Computed values

Calculations on (O₂)_i in amorphous In–Ga–Zn–O (In:Ga:Zn = 3:1:1) with DFT (r2SCAN) (remark: a learned potential made the glass; not checked against measurements, and a related check on crystals missed) yield a (0/-2) transition level SD over void-adjacent sites of 0.14 eV and a (-1/-2) transition level SD over void-adjacent sites of 0.18 eV.
Calculations on O₂ as a molecular interstitial in an amorphous oxide with cation composition In:Zn = 1:2 with DD-PBE0 (remark: a learned potential made the glass; not checked against measurements, and a related check on crystals missed) yield a (0/-2) transition level SD over void-adjacent sites of 0.22 eV and a (0/-1) transition level SD over void-adjacent sites of 0.37 eV.